Relaxed structures from a DFT study of interstitial Ag at the 90° Shockley partial in Si (Fd-3m)

They can include metastable forms and reference structures, such as a clean host or a free molecule. Learned potentials proposed many of the starting structures, and made any amorphous part.

The defect in the dipole's cell (AgSi576, charge -1), relaxed in r2SCAN:
577
Lattice="18.8602 -18.9094 0.0129 21.0645 18.9094 -0.0214 0 0 15.3992" pbc="T T T"
Si 19.648 -16.151 0.014
Si 21.834 -15.35 0.016
Si 15.072 -13.004 0.013
Si 21.741 -12.993 0.013
Si 17.293 -12.208 0.015
Si 23.925 -12.163 0.013
Si 10.549 -9.871 0.014
Si 17.262 -9.843 0.012
Si 23.901 -9.822 0.01
Si 19.487 -9.057 0.012
Si 19.517 -6.697 0.013
Si 26.129 -6.701 0.005
Si 8.26 -5.883 0.006
Si 15.071 -5.9 0.006
Si 21.743 -5.907 0.011
Si 28.343 -5.935 0.028
Si 28.386 -3.59 0.036
Si 15.169 -3.533 0.006
Si 21.843 -3.548 0.013
Si 3.686 -2.76 0.015
Si 17.442 -2.759 0.009
Si 24.072 -2.757 0.006
Si 17.737 -0.409 0.019
Si 1.11 0.398 0.015
Si 19.975 0.395 0.004
Si 20.256 2.745 0.009
Si 34.018 2.7 0.015
Si 7.341 2.789 0.001
Si 13.744 2.892 0.02
Si 29.323 3.435 0.035
Si 22.504 3.541 0.007
Si 36.229 3.539 0.003
Si 15.954 3.601 0.012
Si 29.356 5.832 0.006
Si 16.018 5.936 0.016
Si 22.615 5.9 0.003
Si 31.609 6.637 -0.003
Si 18.228 6.707 0.005
Si 24.859 6.678 0.003
Si 24.892 9.046 0
Si 11.646 9.061 -0.004
Si 18.251 9.052 0.007
Si 13.854 9.816 0.027
Si 20.46 9.843 -0.002
Si 27.124 9.84 0.002
Si 20.428 12.198 -0.007
Si 27.101 12.211 -0.006
Si 16.024 12.942 -0.009
Si 22.636 12.991 -0.008
Si 22.543 15.35 -0.011
Si 18.11 16.131 -0.011
Si 3.367 -0.399 0.071
Si 7.632 0.426 0.069
Si 13.834 12.146 0.058
Si 30.602 -2.855 0.159
Si 13.348 0.61 0.265
Si 31.146 -0.607 0.651
Si 11.135 0.615 1.256
Si 33.345 -0.588 1.705
Si 11.721 -3.426 1.805
Si 27.525 -0.437 1.83
Si 10.579 2.866 1.762
Si 16.332 -16.151 1.942
Si 18.529 -15.349 1.94
Si 18.426 -12.993 1.937
Si 25.026 -12.961 1.924
Si 13.9 -12.261 1.938
Si 20.632 -12.201 1.936
Si 13.896 -9.868 1.928
Si 20.599 -9.845 1.934
Si 27.189 -9.82 1.911
Si 16.134 -9.066 1.939
Si 29.406 -9.095 1.931
Si 9.432 -9.039 1.938
Si 22.806 -9.046 1.936
Si 29.403 -6.775 1.94
Si 16.169 -6.689 1.942
Si 22.833 -6.696 1.935
Si 9.437 -6.637 1.927
Si 18.415 -5.91 1.94
Si 25.046 -5.914 1.929
Si 11.689 -5.824 1.867
Si 25.131 -3.564 1.93
Si 4.836 -3.536 1.947
Si 18.52 -3.546 1.946
Si 33.757 -2.887 1.931
Si 20.771 -2.754 1.939
Si 14.058 -2.703 1.91
Si 21.045 -0.401 1.927
Si 23.315 0.389 1.885
Si 37.76 0.404 1.885
Si 23.615 2.74 1.92
Si 4.078 2.759 1.933
Si 16.967 2.752 1.941
Si 32.728 3.369 1.93
Si 19.193 3.544 1.937
Si 25.906 3.492 1.912
Si 6.228 3.606 1.905
Si 12.712 3.729 1.924
Si 32.727 5.788 1.915
Si 19.298 5.899 1.932
Si 25.986 5.871 1.917
Si 12.736 6.036 1.934
Si 14.951 6.739 1.94
Si 21.523 6.694 1.93
Si 28.24 6.66 1.931
Si 8.344 6.767 1.865
Si 28.261 9.048 1.921
Si 21.557 9.054 1.928
Si 17.156 9.845 1.93
Si 23.782 9.844 1.925
Si 17.122 12.187 1.927
Si 23.757 12.209 1.923
Si 19.317 12.979 1.918
Si 25.981 13.007 1.924
Si 19.222 15.327 1.908
Si 21.405 16.14 1.91
Si 21.116 18.502 1.905
Si 31.602 -6.026 2.018
Si 27.343 -2.792 1.954
Si 7.06 -2.708 1.955
Si 14.529 -0.375 2.012
Si 4.485 0.412 1.999
Si 16.746 0.398 1.966
Si 30.376 2.646 2.012
Si 14.955 9.067 1.953
Si 31.592 -3.707 2.075
Si 6.797 -0.341 2.106
Si 29.69 0.354 2.158
Si 11.234 -0.344 3.464
Si 34.383 0.313 3.68
Si 9.469 3.684 3.697
Si 26.091 -9.069 3.843
Si 12.779 -9.031 3.843
Si 12.795 -6.632 3.823
Si 10.66 -2.651 3.754
Si 24.325 -0.4 3.841
Si 36.663 -0.435 3.755
Si 1.108 0.401 3.844
Si 26.556 0.372 3.794
Si 33.953 2.655 3.835
Si 13.685 2.781 3.83
Si 22.524 3.537 3.849
Si 36.191 3.515 3.827
Si 22.63 5.901 3.849
Si 9.452 6.008 3.767
Si 31.615 6.639 3.845
Si 24.877 6.68 3.844
Si 24.912 9.057 3.845
Si 20.416 12.191 3.849
Si 27.147 12.249 3.845
Si 22.623 12.983 3.845
Si 22.522 15.34 3.839
Si 18.133 16.128 3.835
Si 19.648 -16.149 3.867
Si 21.833 -15.345 3.869
Si 15.069 -13.024 3.854
Si 21.736 -12.994 3.862
Si 17.288 -12.218 3.859
Si 23.927 -12.195 3.859
Si 10.551 -9.87 3.857
Si 17.266 -9.852 3.858
Si 23.892 -9.852 3.858
Si 19.49 -9.062 3.859
Si 19.526 -6.701 3.859
Si 26.094 -6.741 3.854
Si 28.306 -6.032 3.859
Si 15.056 -5.871 3.864
Si 21.751 -5.904 3.86
Si 8.324 -5.807 3.862
Si 28.332 -3.723 3.865
Si 34.83 -3.612 3.877
Si 15.128 -3.495 3.871
Si 21.859 -3.548 3.859
Si 8.312 -3.392 3.853
Si 3.658 -2.768 3.862
Si 24.089 -2.755 3.858
Si 17.421 -2.745 3.87
Si 3.339 -0.407 3.869
Si 17.721 -0.396 3.927
Si 13.43 0.423 3.903
Si 19.991 0.394 3.88
Si 20.272 2.746 3.859
Si 26.989 2.714 3.87
Si 7.297 2.892 3.857
Si 29.3 3.504 3.914
Si 15.902 3.552 3.86
Si 15.994 5.904 3.863
Si 29.345 5.872 3.874
Si 18.209 6.687 3.855
Si 11.644 6.775 3.855
Si 18.238 9.038 3.853
Si 11.641 9.095 3.864
Si 13.858 9.824 3.885
Si 20.448 9.835 3.853
Si 27.152 9.857 3.852
Si 13.843 12.148 3.921
Si 16.027 12.956 3.861
Si 30.481 -2.899 3.997
Si 7.707 0.602 4.122
Si 29.97 -0.628 4.261
Si 31.705 0.813 4.764
Si 9.909 0.607 5.125
Si 27.75 -0.604 5.56
Si 10.447 2.851 5.629
Si 11.71 -3.438 5.739
Si 33.47 -0.438 5.687
Si 37.715 0.391 5.705
Si 30.626 2.758 5.747
Si 8.359 6.75 5.716
Si 16.296 -16.16 5.775
Si 18.504 -15.362 5.79
Si 18.414 -13.002 5.788
Si 25.026 -12.944 5.797
Si 13.951 -12.199 5.776
Si 20.622 -12.21 5.788
Si 20.591 -9.853 5.787
Si 13.922 -9.827 5.766
Si 27.198 -9.826 5.763
Si 9.431 -9.053 5.786
Si 22.799 -9.058 5.782
Si 29.402 -9.058 5.798
Si 16.155 -9.046 5.78
Si 9.435 -6.652 5.784
Si 16.185 -6.681 5.778
Si 22.826 -6.71 5.786
Si 29.4 -6.734 5.807
Si 18.429 -5.906 5.783
Si 25.038 -5.935 5.783
Si 11.682 -5.836 5.762
Si 4.82 -3.554 5.778
Si 25.114 -3.596 5.787
Si 18.536 -3.549 5.782
Si 27.333 -2.885 5.791
Si 20.785 -2.753 5.784
Si 33.707 -2.795 5.773
Si 7.029 -2.711 5.769
Si 14.017 -2.698 5.819
Si 21.068 -0.404 5.794
Si 4.323 0.406 5.82
Si 16.586 0.405 5.848
Si 23.31 0.398 5.781
Si 16.954 2.747 5.787
Si 23.603 2.748 5.784
Si 4.081 2.771 5.782
Si 19.189 3.537 5.779
Si 25.877 3.52 5.783
Si 32.867 3.535 5.781
Si 6.237 3.629 5.801
Si 12.659 3.584 5.756
Si 12.704 5.929 5.765
Si 19.296 5.896 5.779
Si 25.976 5.887 5.778
Si 32.796 5.9 5.774
Si 14.916 6.696 5.787
Si 21.525 6.685 5.775
Si 28.234 6.656 5.803
Si 14.938 9.035 5.803
Si 21.557 9.046 5.774
Si 28.26 9.043 5.786
Si 17.146 9.818 5.779
Si 23.783 9.831 5.771
Si 17.122 12.159 5.775
Si 23.752 12.196 5.767
Si 19.31 12.982 5.774
Si 25.973 12.992 5.768
Si 19.223 15.337 5.77
Si 21.408 16.146 5.767
Si 21.115 18.511 5.75
Si 31.599 -5.972 5.851
Si 31.568 -3.642 5.921
Si 6.53 -0.376 5.881
Si 14.264 -0.337 5.948
Ag 29.946 0.424 6.637
Si 9.815 -0.375 7.309
Si 10.409 -2.684 7.596
Si 36.7 -0.407 7.647
Si 26.772 0.325 7.573
Si 34.478 0.376 7.616
Si 9.466 3.676 7.588
Si 9.443 5.998 7.643
Si 19.643 -16.151 7.715
Si 21.83 -15.349 7.718
Si 15.07 -13.004 7.709
Si 21.74 -12.992 7.713
Si 17.291 -12.208 7.714
Si 23.925 -12.162 7.713
Si 10.547 -9.873 7.715
Si 17.263 -9.842 7.711
Si 23.902 -9.82 7.71
Si 12.785 -9.06 7.694
Si 19.488 -9.056 7.712
Si 26.109 -9.037 7.689
Si 12.814 -6.673 7.674
Si 19.521 -6.695 7.713
Si 26.134 -6.698 7.707
Si 8.261 -5.887 7.707
Si 15.07 -5.901 7.705
Si 21.749 -5.905 7.711
Si 28.347 -5.93 7.733
Si 34.802 -3.629 7.684
Si 8.186 -3.513 7.697
Si 15.168 -3.534 7.704
Si 21.856 -3.546 7.712
Si 3.683 -2.759 7.718
Si 17.442 -2.76 7.706
Si 24.091 -2.757 7.708
Si 17.738 -0.41 7.714
Si 24.444 -0.414 7.659
Si 1.096 0.397 7.731
Si 19.977 0.395 7.696
Si 20.26 2.745 7.708
Si 27.019 2.685 7.676
Si 33.997 2.706 7.716
Si 7.341 2.789 7.701
Si 13.744 2.893 7.717
Si 29.341 3.374 7.728
Si 22.51 3.539 7.708
Si 36.215 3.539 7.695
Si 15.953 3.604 7.708
Si 29.367 5.793 7.711
Si 16.016 5.939 7.711
Si 22.62 5.898 7.704
Si 31.607 6.635 7.697
Si 11.647 6.742 7.684
Si 18.226 6.71 7.704
Si 24.865 6.673 7.705
Si 24.895 9.04 7.701
Si 11.644 9.065 7.694
Si 18.249 9.056 7.706
Si 13.849 9.831 7.726
Si 20.458 9.846 7.699
Si 27.13 9.825 7.71
Si 20.424 12.2 7.698
Si 27.104 12.201 7.698
Si 16.019 12.945 7.691
Si 22.633 12.993 7.694
Si 22.54 15.352 7.691
Si 18.099 16.138 7.684
Si 28.405 -3.587 7.757
Si 3.357 -0.399 7.781
Si 7.632 0.426 7.769
Si 13.824 12.165 7.76
Si 30.612 -2.85 7.918
Si 13.346 0.611 7.963
Si 31.106 -0.626 8.52
Si 11.134 0.615 8.955
Si 33.322 -0.599 9.389
Si 11.72 -3.429 9.504
Si 10.579 2.867 9.46
Si 16.319 -16.15 9.633
Si 18.522 -15.351 9.64
Si 18.423 -12.993 9.636
Si 25.026 -12.961 9.623
Si 13.893 -12.266 9.634
Si 20.63 -12.202 9.636
Si 13.892 -9.872 9.627
Si 20.598 -9.846 9.634
Si 27.19 -9.82 9.61
Si 16.132 -9.069 9.638
Si 29.407 -9.095 9.632
Si 9.431 -9.046 9.64
Si 22.806 -9.046 9.636
Si 29.409 -6.777 9.643
Si 16.166 -6.692 9.641
Si 22.835 -6.696 9.636
Si 9.435 -6.641 9.628
Si 18.413 -5.912 9.638
Si 25.05 -5.913 9.632
Si 11.687 -5.828 9.567
Si 25.139 -3.562 9.637
Si 4.836 -3.536 9.646
Si 18.518 -3.548 9.642
Si 33.748 -2.893 9.635
Si 20.769 -2.755 9.633
Si 14.056 -2.705 9.608
Si 21.037 -0.403 9.619
Si 27.617 -0.437 9.618
Si 23.306 0.386 9.577
Si 37.703 0.397 9.597
Si 23.616 2.735 9.624
Si 4.079 2.759 9.632
Si 16.965 2.752 9.637
Si 32.717 3.369 9.636
Si 19.191 3.544 9.633
Si 25.91 3.482 9.621
Si 6.229 3.607 9.605
Si 12.712 3.729 9.622
Si 32.716 5.787 9.619
Si 19.297 5.9 9.629
Si 25.99 5.86 9.62
Si 12.736 6.037 9.632
Si 28.256 6.615 9.646
Si 14.951 6.739 9.635
Si 21.522 6.694 9.627
Si 8.344 6.767 9.564
Si 28.269 9.018 9.63
Si 14.954 9.067 9.646
Si 21.557 9.054 9.626
Si 17.154 9.848 9.63
Si 23.782 9.843 9.623
Si 17.117 12.191 9.628
Si 23.757 12.208 9.621
Si 19.309 12.989 9.62
Si 25.981 13.007 9.623
Si 19.208 15.34 9.609
Si 21.396 16.142 9.611
Si 21.079 18.501 9.617
Si 31.608 -6.028 9.743
Si 27.352 -2.79 9.672
Si 7.06 -2.708 9.655
Si 14.527 -0.376 9.707
Si 4.486 0.413 9.7
Si 16.742 0.398 9.659
Si 30.374 2.597 9.739
Si 31.584 -3.71 9.821
Si 6.798 -0.341 9.806
Si 29.805 0.294 10.149
Si 11.236 -0.344 11.162
Si 34.265 0.33 11.387
Si 9.471 3.683 11.396
Si 26.09 -9.072 11.543
Si 12.776 -9.038 11.544
Si 12.792 -6.638 11.523
Si 10.661 -2.651 11.453
Si 24.283 -0.408 11.536
Si 36.575 -0.418 11.48
Si 1.1 0.401 11.539
Si 26.502 0.359 11.496
Si 33.985 2.696 11.528
Si 13.685 2.781 11.528
Si 22.515 3.538 11.545
Si 36.209 3.525 11.532
Si 22.628 5.901 11.545
Si 9.452 6.007 11.466
Si 24.876 6.681 11.539
Si 24.911 9.057 11.542
Si 20.446 9.837 11.55
Si 27.152 9.856 11.546
Si 20.413 12.193 11.545
Si 27.148 12.249 11.541
Si 22.621 12.984 11.543
Si 22.519 15.341 11.536
Si 18.111 16.143 11.538
Si 19.647 -16.15 11.564
Si 21.833 -15.346 11.567
Si 15.064 -13.018 11.555
Si 21.735 -12.995 11.561
Si 17.287 -12.22 11.559
Si 23.927 -12.197 11.558
Si 10.547 -9.877 11.56
Si 17.262 -9.855 11.558
Si 23.891 -9.854 11.557
Si 19.487 -9.065 11.558
Si 19.52 -6.705 11.558
Si 26.095 -6.745 11.556
Si 28.31 -6.04 11.561
Si 15.053 -5.875 11.563
Si 21.744 -5.909 11.558
Si 8.324 -5.807 11.561
Si 28.326 -3.733 11.578
Si 21.845 -3.554 11.556
Si 34.819 -3.614 11.58
Si 15.126 -3.497 11.569
Si 8.313 -3.392 11.552
Si 3.655 -2.767 11.559
Si 24.07 -2.764 11.556
Si 17.418 -2.747 11.567
Si 3.335 -0.407 11.565
Si 17.711 -0.396 11.621
Si 13.432 0.423 11.601
Si 19.976 0.395 11.57
Si 20.265 2.746 11.555
Si 26.984 2.69 11.583
Si 7.299 2.891 11.556
Si 15.902 3.551 11.557
Si 29.353 5.815 11.608
Si 15.994 5.903 11.559
Si 31.607 6.628 11.551
Si 18.209 6.686 11.553
Si 11.645 6.771 11.555
Si 18.238 9.037 11.551
Si 11.642 9.09 11.563
Si 13.864 9.802 11.588
Si 13.852 12.119 11.625
Si 16.024 12.953 11.567
Si 30.457 -2.864 11.744
Si 29.323 3.418 11.672
Si 7.713 0.602 11.82
Si 29.859 -0.629 12.333
Si 9.913 0.607 12.824
Si 27.646 -0.624 13.268
Si 10.448 2.851 13.329
Si 11.711 -3.438 13.438
Si 33.419 -0.433 13.416
Si 37.7 0.389 13.402
Si 8.358 6.747 13.416
Si 21.108 18.508 13.441
Si 16.301 -16.161 13.483
Si 18.509 -15.362 13.489
Si 18.413 -13.003 13.488
Si 25.025 -12.946 13.496
Si 13.941 -12.214 13.481
Si 20.621 -12.213 13.488
Si 20.586 -9.858 13.486
Si 13.915 -9.837 13.468
Si 27.196 -9.83 13.463
Si 9.43 -9.051 13.486
Si 16.15 -9.053 13.48
Si 22.794 -9.066 13.482
Si 29.402 -9.068 13.498
Si 16.179 -6.686 13.478
Si 22.813 -6.721 13.485
Si 29.4 -6.747 13.507
Si 9.435 -6.65 13.483
Si 25.022 -5.952 13.481
Si 31.606 -6.009 13.549
Si 18.423 -5.91 13.482
Si 11.682 -5.836 13.462
Si 4.82 -3.552 13.473
Si 18.527 -3.552 13.481
Si 25.076 -3.619 13.487
Si 27.281 -2.91 13.482
Si 20.774 -2.756 13.481
Si 33.703 -2.797 13.484
Si 7.03 -2.711 13.467
Si 14.018 -2.698 13.519
Si 21.037 -0.404 13.487
Si 4.329 0.406 13.511
Si 16.586 0.405 13.549
Si 23.264 0.404 13.465
Si 16.952 2.747 13.487
Si 4.083 2.77 13.479
Si 23.589 2.751 13.479
Si 19.186 3.536 13.478
Si 25.863 3.527 13.476
Si 32.859 3.501 13.486
Si 6.239 3.628 13.499
Si 12.66 3.582 13.456
Si 12.705 5.927 13.465
Si 19.295 5.895 13.477
Si 25.969 5.893 13.475
Si 32.783 5.875 13.472
Si 14.92 6.685 13.489
Si 21.523 6.685 13.471
Si 28.226 6.667 13.497
Si 14.944 9.021 13.505
Si 21.556 9.045 13.47
Si 28.256 9.051 13.48
Si 17.148 9.814 13.479
Si 23.781 9.832 13.468
Si 17.125 12.156 13.476
Si 23.752 12.197 13.463
Si 19.31 12.985 13.471
Si 25.972 12.995 13.462
Si 19.22 15.342 13.465
Si 21.408 16.144 13.465
Si 31.578 -3.687 13.602
Si 6.535 -0.376 13.576
Si 14.264 -0.337 13.649
Si 30.631 2.681 13.586
Si 31.241 0.374 13.89
Si 9.816 -0.374 15.008
Si 26.678 0.34 15.226
Si 10.41 -2.682 15.295
Si 24.39 -0.408 15.334
Si 34.51 0.361 15.315
Si 9.466 3.674 15.288
Si 9.443 5.997 15.343
Si 12.786 -9.058 15.396
Si 26.108 -9.04 15.388
Si 12.815 -6.671 15.374
Si 34.81 -3.631 15.385
Si 8.187 -3.511 15.395
Si 36.727 -0.414 15.361
Si 27.008 2.694 15.361
Si 11.647 6.739 15.385
